Calculated properties

| crystal | symmetry | expt. | theory | result |
|---|---|---|---|---|
| ZrNbTe4 | C2/m | - | r2SCAN+rVV10 | imaginary part of the interband dielectric function at 3 eV 7.1; imaginary part of the interband dielectric function at 5 eV 9.7 |
| Ti2Pd2Zn | P4/mbm | - | r²SCAN | ΔE_f -0.4 eV atom⁻¹ |
| HfPd6Cu5 | Cmmm | - | r²SCAN | imaginary part of the interband dielectric function at 0.5 eV 55; imaginary part of the interband dielectric function at 0.75 eV 34; imaginary part of the interband dielectric function at 1 eV 24; imaginary part of the interband dielectric function at 1.25 eV 28; imaginary part of the interband dielectric function at 1.5 eV 26; imaginary part of the interband dielectric function at 2 eV 24 |
| Mg3SnTe4 | I-42m | - | r2SCAN+rVV10 | average net Bader charge per Mg atom 1.60 e; average net Bader charge per Sn atom 0.71 e; average net Bader charge per Te atom -1.38 e |
| NaGd2OsO6 | P21/c | - | r²SCAN | density of states effective mass for electrons 8.1 m_e; conduction band effective density of states N_c at 300 K 5.8e+20 per cm³; gap to the next-higher conduction band in the same spin channel 0.00 eV; valence-band hole effective mass 4.6 m_e; density of states effective mass of holes 7.5 m_e; 300 K effective density of valence-band states N_V 5.2e+20 per cm³ |
| Li2InSn | Pmmn | - | r²SCAN | orbital-resolved DOS at E_F for In 5s (eV⁻¹ per In atom) 0.12; orbital-resolved DOS at E_F for In 5p (eV⁻¹ per In atom) 0.27; orbital-resolved DOS at E_F for Sn 5s (eV⁻¹ per Sn atom) 0.050; orbital-resolved DOS at E_F for Sn 5p (eV⁻¹ per Sn atom) 0.36 |
| RuPd3Pt12 | P4/mmm | - | r²SCAN | ΔE_f 0.0 eV atom⁻¹ |
| L10 CoNi | - | - | r²SCAN | ΔE_f 0.0 eV atom⁻¹ |
| CuMnSb2Se5 | Cmc21 | - | r2SCAN+rVV10 | g(E_F) 0.33 per eV per atom |
| Cs2HgNbCl6 | C2/m | - | r2SCAN+rVV10 | magnetization 0.031 T |
| YAgTe2 | P3m1 | density = 6.6 g/cm³ (trigonal, CuScS2 type, X-ray) | r2SCAN+rVV10 | G-modulus 12.7 GPa; elastic modulus (E) 35.1 GPa; Poisson ratio 0.38; density ρ 5.99 g/cc; bulk modulus 49.3 GPa; universal anisotropy index A^U 1.0 |
| HfNbInC | P-3m1 | - | r²SCAN | compression modulus 154 GPa |